tetragonal La2BiSbO8 (I-4, #82) by r2SCAN0 (remark: doubtful: it includes the strain energy of another functional's geometry) -> excess enthalpy over a mechanical mixture of I41/a LaBiO4 and I41/a LaSbO4 2.832 meV atom⁻¹